DFT results

mercury bismuth arsenide HgBiAs (space group R3m) | PBEsol | Debye temperature from elastic wave velocities: 125.0 K
Zr6NO2 (space group Pnnm) | PBEsol | Debye temperature from elastic wave velocities: 504.8 K
SrCaPt6Ga4 intermetallic (space group P6/mmm) | SevenNet-0 (machine-learned potential) | Debye temperature from elastic wave velocities: 214.8 K
AgCd2BSe4 (space group I-4) | PBEsol | Debye temperature from elastic wave velocities: 217.8 K
sodium gallium iodide Na3GaI4 (space group I4/mmm) | PBEsol | Debye temperature from elastic wave velocities: 155.4 K
Cu3Al intermetallic (space group Immm) | PBEsol | Debye temperature from elastic wave velocities: 363.0 K
CaPdCuGa (space group R3m) | PBEsol | Debye temperature from elastic wave velocities: 269.5 K
zirconium aluminum silicide Zr2AlSi2 (space group C2/c) | PBEsol | Debye temperature from elastic wave velocities: 509.0 K